Computed values

When a self-supporting film (orientation (10-10), thickness 1.78 nm) of trigonal Ta₂N (space group P-3m1, #164) (20 atomic planes, both surfaces truncated at the Ta plane 0.89 Å above the next Ta plane) is calculated with r2SCAN (remark: not checked against measurements; magnetic here, unlike the bulk, perhaps spuriously), the energy per atom relative to the bulk crystal at 0 K (excess atoms referenced to Ta metal) is 0.257 eV atom⁻¹ and the E_excess/A_nominal at 0 K (surplus atoms vs. metallic Ta) is 2.73 J/m².